Calculated properties

interstitial H at the coincidence interface of C54 TiSi2(001) with Ta-terminated WC-type TaN(0001), solute density one per 1.38 nm², 7:19 coincidence cell, 4.2° rotation, TaN strained by -1.2% and -1.8%, cell setting with a shortest and c longest by DFT-r2SCAN (remark: not checked against measurements; an idealized interface, with no sites tried inside the TaN; the host has moments that may be an artifact; the conductor would break within itself first) -> free-surface segregation energy from an interstitial site in bulk TiSi2 (negative if bound) (solute on the TaN fracture surface) -1.99 eV
interstitial F at the coincidence interface of C54 TiSi2(001) with Ru(0001), one solute atom per 0.79 nm², matched at 1:3 surface cells, rotated by 29.9°, Ru strained by 2% and 1.4%, with a the shortest axis and c the longest by DFT-r2SCAN (remark: not checked against measurements; an idealized interface, with no sites tried inside the Ru; the conductor would break within itself first) -> free-surface segregation energy from an interstitial site in bulk TiSi2 (negative if bound) (solute on the TiSi2 fracture surface) -4.59 eV